{"formula": "GaN (gallium nitride)", "case": "Ga-site Li next to Ga-site Mn, charge -2, spin 2, about Cs symmetry, nucleus: Ga with 4 N at 1.93 to 1.96 Å, 3.23 Å from the atom with the most spin, mean of 2 alike", "xc": "PBEsol on HSE06 geometries", "remark": "the isotropic part lacks core polarization", "⁶⁹Ga isotropic hyperfine coupling [MHz]": 16.7, "anisotropic part (A∥ − a_iso)/2 of the ⁶⁹Ga hyperfine interaction [MHz]": 0.76}